DFT results

## Mo3SeS5, isolated sheet
GFN1-xTB (tight binding) results
remark: doubtful: the cell and its end members may not have kept one structure
E_mix (reference: MoSe2 and MoS2 sheets of the same type): -5.046 meV atom⁻¹